WC run on spinel zinc indate, -2.4% uniaxial strain along [001] finished: E_strained − E_unstrained = 2.833 meV per atom, uniaxial stress (tension positive) = -2.810 GPa
DFT-r2SCAN run on ScAlP2 (#156) (remark: doubtful: it includes the strain energy of another functional's geometry) finished: ΔHf = -0.90 eV atom⁻¹
PET-OMat-S (machine-learned potential) run on TaVSe2S2, sheet finished: ΔHf = -0.86 eV atom⁻¹
DFT-PBE run on HfZrTiO6 (#156) finished: calculated band gap = 1.86 eV